{"formula": "Fe₃PuB₄O₁₂", "sg": "C2", "xc": "r²SCAN+U", "sizes of spin moments (with spin-orbit coupling, Fe) [μB]": 4.02, "sizes of spin moments (with spin-orbit coupling, Pu) [μB]": 4.24}
{"formula": "ZrTa2Nb3", "sg": "P4/mmm", "xc": "r2SCAN", "interband ε2 (3 eV)": 16, "interband ε2 (5 eV)": 16}
{"formula": "PtCr₂Te₆ (platinum chromium telluride)", "sg": "P3̄1m", "xc": "r²SCAN+rVV10", "plasma frequency [eV]": 3.00, "rms Fermi velocity [×10⁵ m/s]": 4.59, "resistivity times mean free path [×10⁻¹⁶ Ω m²]": 26.5, "lowest plasma frequency [eV]": 2.10, "highest plasma frequency [eV]": 3.36, "resistivity times mean free path along best axis [×10⁻¹⁶ Ω m²]": 21.0}
{"formula": "La4YBi5", "sg": "I4/m", "xc": "r²SCAN+rVV10", "volume [Å³/atom]": 35.3}
{"formula": "B2 NiSi", "sg": "Pm-3m", "xc": "r2SCAN", "states at the Fermi level per eV per atom of its element (Ni 3d)": 0.14, "states at the Fermi level per eV per atom of its element (Si 3p)": 0.12}
{"formula": "CoInSb (cobalt indium antimonide)", "sg": "F4̄3m", "xc": "r2SCAN", "volume [Å³/atom]": 19.5}
{"formula": "BSCCO-2212 (Bi-2212)", "sg": "Ccc2", "xc": "r²SCAN+U+rVV10", "sizes of spin moments (with spin-orbit coupling, Cu) [μB]": 0.56}
{"formula": "SrVSi2O6", "sg": "C2/c", "xc": "r²SCAN+U", "electron density of states mass [m_e]": 0.44, "effective density of conduction states at 300 K [per cm³]": 7.4e+18, "distance to the next conduction band of its spin [eV]": 1.07, "hole mass [m_e]": 41, "hole density of states mass [m_e]": 22, "effective density of valence states at 300 K [per cm³]": 2.5e+21}
{"formula": "AgIn₂Te₃ (silver indium telluride)", "sg": "Imm2", "xc": "r²SCAN+rVV10", "elastic constant (C44) [GPa]": 12.4, "elastic constant (C55) [GPa]": 17.8, "elastic constant (C66) [GPa]": 10.0}
{"formula": "Sr₂Pd₆P₃ (strontium palladium phosphide)", "sg": "P6̄2m", "xc": "r2SCAN", "remark": "metallic, and in good metals electrons carry most of the heat", "bulk over shear modulus": 2.39, "longitudinal sound speed [km/s]": 4.79, "transverse sound speed [km/s]": 2.48, "mean sound speed [km/s]": 2.78, "Debye temperature [K]": 315, "minimum lattice thermal conductivity [W/(m K)]": 0.79}
{"formula": "K₂Co₃V₂O₁₀H₂", "sg": "C2/m", "xc": "r²SCAN+U", "mean electron mass [m_e]": 17.00}
{"formula": "Rh4AsP", "sg": "P4/mmm", "xc": "r2SCAN", "mean interband ε2 from 800 to 2500 nm": 14}
{"formula": "Cs₃Y₃HfS₈ (cesium yttrium hafnium sulfide)", "sg": "R3̄m", "xc": "r²SCAN+rVV10", "mean electron mass [m_e]": 0.57}
{"formula": "Ca2ZrPd9", "sg": "P4/mmm", "xc": "r2SCAN", "shear modulus [GPa]": 47.9, "Young's modulus [GPa]": 128, "Poisson ratio": 0.33, "density [g/cm³]": 9.34, "hydrostatic bulk modulus [GPa]": 126, "universal anisotropy index": 0.79}
{"formula": "intermetallic SrNiIn", "sg": "Pnma", "xc": "r2SCAN", "interband ε2 (3 eV)": 8.2, "interband ε2 (5 eV)": 3.5}
{"formula": "Sm3ReO7", "sg": "Amm2", "xc": "r2SCAN", "elastic constant (C44) [GPa]": 77.1, "elastic constant (C55) [GPa]": 55.5, "elastic constant (C66) [GPa]": 86.0}